Computed values

r2SCAN+rVV10 run on Si(111) slab with a single H atom adsorbed on every top-layer atom, band of the skeletal bend at Mo bonded to Cl, two O and Si (mixed with the motion of the slab's own bonds; one mode per cell) at the reacting site after the step Si-H* + MoO2Cl2 → Si-MoO2Cl* + HCl, slab model with a cell area of 1.2 nm² (remark: not checked against measurements; the product may have lower forms; less sure, as it couples to atoms that were held) finished: infrared intensity (per cell, field normal to the surface) = 0.4 km/mol
DFT-PBEsol run on α-cristobalite SiO2(101) with 4.9 single silanols per nm², band of the antisymmetric Si-O stretch of O bonded to two Si (one mode per cell) at the reacting site after the step O-SiMe3* + Si2Cl6 → O-Si(SiCl3)Cl2* + SiMe3Cl (earlier: SiMe3(NMe2) binds at O-H and loses NMe2 as HNMe2; SiCl3 = trichlorosilyl), 1.6 nm² cell (remark: not checked against measurements; the product may have lower forms) finished: infrared intensity (per cell, field normal to the surface) = 400 km/mol
DFT-PBEsol run on β-Si3N4(0001) with OH and NH coverages of 6.0 and 6.0 nm⁻², band of the rock of CH3 bonded to Si (mixed with the torsion of OH bonded to Si; the 3rd highest in wavenumber of 3 such; 3 modes per cell) at the reacting site after the step O-H* + SiMe3(NMe2) → O-SiMe3* + HNMe2, slab model with a cell area of 1.5 nm² (remark: not checked against measurements; the product may have lower forms; less sure, as it couples to atoms that were held; rough, from few k-points) finished: infrared intensity (per cell, summed over both in-plane directions) = 150 km/mol
DFT-PBEsol run on bare Ru(0001), band of the symmetric Ru-Si stretch of SiH bonded to three Ru (one mode per cell) at the reacting site after the step SiH3* → SiH2* + H* (earlier: SiH4 dissociates at its bond to H), 1.0 nm² cell (remark: not checked against measurements; other bonds also changed, which the equation doesn't show; the product may have lower forms) finished: infrared intensity (per cell, field normal to the surface) = 2.8 km/mol
r2SCAN+rVV10 run on amorphous InGaZnO4 surface model (OH coverage = 6.9 nm⁻²), band of the bend of OH bonded to Ga and In (the higher in wavenumber of 2 such; one mode per cell) at the reacting site after the step O-AlCl2* + H2O → O-AlCl(OH)* + HCl (earlier: AlCl3 monomer binds at O-H and loses Cl as HCl), slab model with a cell area of 1.2 nm² (remark: not checked against measurements; one small patch, and a learned potential made the glass; noisy force constants; the product may have lower forms) finished: infrared intensity (per cell, field normal to the surface) = 7.1 km/mol
r2SCAN+rVV10 run on amorphous HfO2 surface model (OH coverage = 6.7 nm⁻²), band of the bend of OH bonded to two Hf (the 5th highest in wavenumber of 6 such; one mode per cell), slab model with a cell area of 1.2 nm² (remark: not checked against measurements; one small patch, and a learned potential made the glass) finished: infrared intensity (per cell, field normal to the surface) = 30 km/mol
r2SCAN+rVV10 run on bare Mo(110) surface, band of the rock of CH3 bonded to In (2 modes per cell) at the reacting site after the step InMe3 → InMe2* + Me*, slab model with a cell area of 1.1 nm² (remark: not checked against measurements; the product may have lower forms) finished: infrared intensity (per cell, field normal to the surface) = 0.9 km/mol
DFT-PBEsol run on TiN(111) with a full layer of NH in place of the next N layer, band of the N-H stretch of hydrogen-bonded NH bonded to three Ti (2 modes per cell) at the reacting site after the step N-H* + MoO2Cl2 → N-MoO2Cl* + HCl, slab model with a cell area of 0.9 nm² (remark: not checked against measurements; an idealized termination; the product may have lower forms) finished: infrared intensity (per cell, field normal to the surface) = 13 km/mol
rev-vdW-DF2 run on hydroxylated α-Al2O3(0001) slab bearing 15.3 bridging OH per square nanometer of surface, band of the O-H stretch of weakly hydrogen-bonded OH bonded to two Al (the 2nd highest in wavenumber of 3 such; 2 modes per cell) at the reacting site after the step Ru(dmbd)(CO)3 → Ru(dmbd)(CO)2* + CO (dmbd = 2,3-dimethylbutadiene), slab model with a cell area of 1.4 nm² (remark: not checked against measurements; the product may have lower forms) finished: infrared intensity (per cell, field normal to the surface) = 33 km/mol